underdense amorphous InGaZnO4 of density 4.75 g/cm³, In atom (neighbours O at 2.04, 2.16, 2.16 and 2.24 Å; H at 1.82 Å; nearest metal In at 3.04 Å; 1.66 Å from the defect) at an O vacancy holding one H (charge +1; as H on metal; the missing O was bonded to 2 In and 1 Zn; nearest metals In at 1.7 Å, In at 2.4 Å, Ga at 3.1 Å, Zn at 3.3 Å and In at 3.6 Å) | LAK on r²SCAN geometries (remark: such values missed their lab check, which had only other elements; a learned potential made the glass) | quadrupole coupling constant C_Q of ¹¹⁵In: -296 MHz | asymmetry parameter of the nuclear quadrupole interaction: 0.62